KCu3S2 [C2/m] by DFT (r2SCAN) → mass density 4.58 g/cm3, energy above the lowest-energy combination of other phases 23 meV per atom, cohesive energy Ec 3.65 eV/atom; vs measured: density 4.46 g/cm³ (CsAg3S2 type, X-ray density, X-ray diffraction)
Sr8Sb5I [I-4], neutral Sr vacancy by r²SCAN+rVV10 → change in total cell magnetization due to one vacancy 0.79 μ_B